| crystal | symmetry | functional | result | lab value |
|---|---|---|---|---|
| Na2Er2B2TeO10 | P21/c | r²SCAN shifted to the HSE06 gap | static refractive index n(0) 1.75; high-frequency dielectric constant ε∞ 3.07; real refractive index (589 nm) 1.77; Δn (long-wavelength limit) 0.018; Δn at 589 nm 0.019; Abbe number Vd 52 | - |
| K2PaI2Br4 | C2/m | r²SCAN+rVV10 shifted to the HSE06 gap | static refractive index n(0) 1.77; high-frequency dielectric constant ε∞ 3.14; real refractive index (589 nm) 1.80; Δn (long-wavelength limit) 0.045; Δn at 589 nm 0.052; Abbe number Vd 34 | - |
| RbHg2UCl6 | P-3m1 | r²SCAN+rVV10 shifted to the HSE06 gap | static refractive index n(0) 1.90; high-frequency dielectric constant ε∞ 3.60; real refractive index (589 nm) 2.00; Δn (long-wavelength limit) 0.012; Δn at 589 nm 0.019; photon energy hν at the 1 per micron onset of direct absorption 2.61 eV | - |
| Ba3W2O9 | R-3m | r²SCAN shifted to the HSE06 gap | static refractive index n(0) 2.14; high-frequency dielectric constant ε∞ 4.57; real refractive index (589 nm) 2.20; Δn (long-wavelength limit) 0.108; Δn at 589 nm 0.118; Abbe number Vd 26 | - |
| Cs3Na2I5 | Immm | r²SCAN shifted to the HSE06 gap + spin-orbit coupling | static refractive index n(0) 1.80; high-frequency dielectric constant ε∞ 3.24; real refractive index (589 nm) 1.85; Δn (long-wavelength limit) 0.009; Δn at 589 nm 0.010; Abbe number Vd 25 | - |
| Ra2OBrF | P3m1 | r²SCAN+rVV10 shifted to the HSE06 gap | static refractive index n(0) 1.78; high-frequency dielectric constant ε∞ 3.15; real refractive index (589 nm) 1.81; Δn (long-wavelength limit) 0.027; Δn at 589 nm 0.028; Abbe number Vd 35 | - |
| Na2(BF4)F | I41/amd | r²SCAN shifted to the HSE06 gap | static refractive index n(0) 1.29; high-frequency dielectric constant ε∞ 1.67; real refractive index (589 nm) 1.29; Δn (long-wavelength limit) 0.008; Δn at 589 nm 0.008; Abbe number Vd 130 | - |
| BeC4O4·4H2O | Cmcm | r²SCAN+rVV10 shifted to the HSE06 gap | static refractive index n(0) 1.57; high-frequency dielectric constant ε∞ 2.47; real refractive index (589 nm) 1.59; Δn (long-wavelength limit) 0.301; Δn at 589 nm 0.329; Abbe number Vd 35 | - |
| MgAl2O4 (magnesium aluminate) | Pnma | r²SCAN shifted to the HSE06 gap | static refractive index n(0) 1.68; high-frequency dielectric constant ε∞ 2.83; real refractive index (589 nm) 1.70; Δn (long-wavelength limit) 0.025; Δn at 589 nm 0.026; Abbe number Vd 68 | MgAl2O4 (Fd-3m): electronic permittivity 2.95 (square of refractive index, labelled sodium D line); MgAl2O4 (spinel, Fd-3m): refractive index 1.723 (at 589 nm) |
| Cs3VO2S2 | Imm2 | r²SCAN+rVV10 shifted to the HSE06 gap | static refractive index n(0) 1.90; high-frequency dielectric constant ε∞ 3.60; real refractive index (589 nm) 1.98; Δn (long-wavelength limit) 0.116; Δn at 589 nm 0.183; Abbe number Vd 14 | - |
| Li4Ho3SbSe8 | R-3m | r²SCAN shifted to the HSE06 gap | static refractive index n(0) 2.73; high-frequency dielectric constant ε∞ 7.43; real refractive index (589 nm) 3.03; Δn (long-wavelength limit) 0.160; Δn at 589 nm 0.258; photon energy hν at the 1 per micron onset of direct absorption 2.81 eV | - |
| Ag2CdZn3Ga2S8 | P1 | r²SCAN shifted to the HSE06 gap | static refractive index n(0) 2.34; high-frequency dielectric constant ε∞ 5.49; real refractive index (589 nm) 2.47; Δn (long-wavelength limit) 0.024; Δn at 589 nm 0.025; photon energy hν at the 1 per micron onset of direct absorption 2.73 eV | - |
| LaMg3Sb3 | R-3 | r²SCAN+rVV10 shifted to the HSE06 gap | static refractive index n(0) 3.25; high-frequency dielectric constant ε∞ 10.6; real refractive index (589 nm) 4.53; Δn (long-wavelength limit) 0.151; Δn at 589 nm 0.120; photon energy hν at the 1 per micron onset of direct absorption 1.78 eV | - |
| lintisite (Na3LiTi2Si4O14·2H2O) | - | r²SCAN shifted to the HSE06 gap | static refractive index n(0) 1.70; high-frequency dielectric constant ε∞ 2.88; real refractive index (589 nm) 1.72; Δn (long-wavelength limit) 0.034; Δn at 589 nm 0.037; Abbe number Vd 38 | - |
| AgCo(SeO3)2 | Pna21 | r²SCAN+U shifted to the HSE06 gap | static refractive index n(0) 2.14; high-frequency dielectric constant ε∞ 4.58; real refractive index (589 nm) 2.23; Δn (long-wavelength limit) 0.075; Δn at 589 nm 0.084; Abbe number Vd 17 | - |
| Ba2CdBiSb | Cmc21 | r²SCAN shifted to the HSE06 gap + spin-orbit coupling | static refractive index n(0) 3.47; high-frequency dielectric constant ε∞ 12.0; real refractive index (589 nm) 4.20; Δn (long-wavelength limit) 0.075; Δn at 589 nm 0.221; photon energy hν at the 1 per micron onset of direct absorption 0.69 eV | - |